DFT results

When K2Fe3Se4 (Ibam) is calculated with DFT (r2SCAN), the V/N is 24.5 Å^3/atom. When mercury dichloride (HgCl2) (Pnma) is calculated with hybrid DFT (HSE06), the calculated smallest direct gap is 4.11 eV. When it is measured, the band gap is 4.4 eV. We ran DFT (r2SCAN) on LaRhPtGeSi (P4/nmm) and found that its density ρ is 9.70 g/cm^3, its energy above the lowest-energy combination of other phases is -15 meV/atom, its E_coh is 5.83 eV per atom and its electronic DOS g(EF) is 0.39 per eV per atom. We ran DFT (PBE) on Ti3Ta2Al12Si3 (I4/mmm) and found that its modulus of elasticity in shear is 92 GPa and its Young's modulus is 220 GPa. We ran an optimally tuned hybrid with spin-orbit coupling on lutetium stannate (Lu2Sn2O7) (Fd-3m) and found that its calculated band gap is 5.17 eV. We ran DFT (r2SCAN) on cubic Laves phase GdAl2 and found that its magnetization M is 2.52 Bohr magnetons per atom. Experiment gives it a saturation moment per atom of 2.32 μB (C15). When cobaltite (cobalt arsenic sulfide) is calculated with DFT (PBE), the formation energy per atom is -0.46 eV per atom. We ran DFT (r2SCAN) on Yb2InSi2 (P4/mbm) and found that its V/N is 21.5 Å^3/atom. We ran DFT (PBE) on Li3GdBr6 (C2/m) and found that its density ρ is 3.93 g/cm^3, its energy above the lowest-energy combination of other phases is 28 meV/atom and its E_coh is 3.36 eV per atom. We ran DFT (PBE) on α-iron(III) phosphate (P3_121) and found that its formation energy per atom is -1.83 eV per atom. As measured, FePO4 (P3121) has a formation enthalpy of -1267 kJ/mol, or -2.189 eV/atom (α, 298 K). We ran hybrid DFT (HSE06) on scheelite-type BaMoO4 (I41/a) and found that its calculated smallest direct gap is 5.59 eV. In experiments on it, the optical gap is 4.3 eV (scheelite, powder, solid-state synthesis at 900 C, crystallite size 154 nm, UV-Vis absorption). We ran r²SCAN+U on manganese trifluoride (MnF3) (R-3) and found that its formation energy per atom is -2.76 eV per atom. As measured, MnF3 (C2/c) has a formation enthalpy of -1071 kJ/mol (298.15 K).